Computed values

At the HSE06 hybrid DFT level, the point defect Ca_Si in zinc-blende silicon carbide (remark: a charge may not be stable; a further charge may be stable) shows a most positive stable charge of 1 e.

According to HSE06 hybrid DFT, the point defect C_i in GeAsSe (space group Pnna) (remark: a lower state may be missing; a further charge may be stable; this method missed its lab check) has a most positive stable charge of 1 e and a lowest stable charge state of -2 e.

At the DD-RSH-CAM level, the point defect Na_i in tetragonal lead titanate (space group P4mm) (remark: a lower state may be missing; this method missed its lab check) shows a most positive stable charge of 1 e and a lowest stable charge state of 0.00 e.

According to HSE06 hybrid DFT, the point defect H_i in diamond-cubic germanium (space group Fd-3m) (remark: this method missed its lab check) has a most positive stable charge of 1 e and a lowest stable charge state of -1 e.